Simulation summary

r2SCAN+rVV10 run on pristine W(110), reaction Mo(C6H6)2 → Mo(C6H6)* + C6H6* at a full inhibitor layer of butanethiol (bound by BuSH → C4H9S* + ½ H2; 6.1 per nm²), 1.48 nm² cell (remark: not checked against measurements; a structure isn't fully relaxed; from a constrained structure, not a true saddle; the inhibitors move aside, over an unknown barrier) finished: apparent barrier (transition state vs. separated reactants) = 8.12 eV, E_TS(inhibited) − E_TS(uninhibited), each at its best site = 11.82 eV
HSE06-D3(BJ)//r2SCAN+rVV10 run on amorphous HfO2 film surface with an areal OH density of 6.7/nm², reaction SiMe2(nOct)(NMe2) → SiMe2(nOct)* + NMe2* (SiMe2(nOct)(NMe2) = (dimethylamino)dimethyl(octyl)silane), 2.39 nm² cell (remark: r2SCAN+rVV10 missed its lab check on barriers; one patch of a glass that a learned potential made) finished: apparent barrier (transition state vs. separated reactants) = -0.57 eV